Simulation summary

## triclinic Co₂LaO₁₂Sr₃Ta₂ (P1, no. 1)
r²SCAN+U results
dNN(Co–O): 1.81 Å
dNN(Ta–O): 1.89 Å
dNN(La–O): 2.43 Å
dNN(Sr–O): 2.48 Å

## monoclinic C₁₅H₁₄O₇ (P2₁, no. 4)
r²SCAN+rVV10 results
electron density-of-states effective mass: 19 m_e
NC (300 K): 2.1e+21 cm^-3
energy of the next conduction band above the lowest one: 0.00 eV
hole mass: 15 m_e
hole DOS effective mass: 13 m_e
effective density of states at the valence band edge at 300 K: 1.2e+21 cm^-3

## Sr2NbWN5 (Cmc21)
r2SCAN results
calculated lowest direct energy gap with spin–orbit effects: 2.44 eV

## triclinic F₆FeTi (P-1, no. 2)
r²SCAN+U results
B/G: 0.81
longitudinal speed of sound: 3.56 km/s
shear sound velocity: 2.43 km/s
average acoustic velocity: 2.65 km/s
Debye characteristic temperature: 332 K
amorphous limit of the lattice thermal conductivity: 0.83 W/(m·K)

## tetragonal AuHfRh (P4/nmm, no. 129)
r2SCAN results
worst-axis ρ0λ: 19.6 ×10⁻¹⁶ Ω m²

## orthorhombic B₃CsEuH₁₂ (P2₁2₁2, no. 18)
r2SCAN results
average Bader charge of Cs: 0.89 e
average Bader charge of Eu: 1.59 e
average Bader charge of B: 1.79 e
average Bader charge of H: -0.65 e

## cubic F₁₂Mg₃NaRb₄ (Im-3m, no. 229)
HSE06 results
calculated bandgap Eg for a single spin orientation: 9.77 eV

## triclinic Se₅Ti₃ (P-1, no. 2)
r2SCAN results
dNN(Ti–Se): 2.49 Å

## Cs5Ga3Se7 (C2/m)
r²SCAN+rVV10 results
E above hull: 7 meV atom⁻¹
cohesive energy of the solid: 3.36 eV per atom
ρ_calc: 4.47 g/cm³

## tetragonal CaRh₄Sn₆ (I-42m, no. 121)
r2SCAN results
unscreened Drude plasma frequency ħω_p: 2.93 eV
smallest principal value of unscreened ħω_p: 2.04 eV
lowest-energy plasmon: 14.46 eV
solar absorptance αs (opaque): 52 %
fraction of daylight transmitted by a 10-nm-thick film: 19 %
spectral width of the hyperbolic regime: 0.00 eV

## triclinic C₅H₇N₃OS₂ (P-1, no. 2)
r²SCAN+rVV10 results
Vzz at the O nucleus: -14.3 ×10²¹ V/m²
η of the EFG at O: 0.15
O quadrupolar coupling constant CQ (absolute value): 8.85 MHz
highest NQR transition frequency for O: 2.64 MHz

## BaEuAg2S2F2 (P4mm)
r2SCAN results
real permittivity ε′ at 633 nm: 5.7
imaginary dielectric function ε2(633 nm): 0.39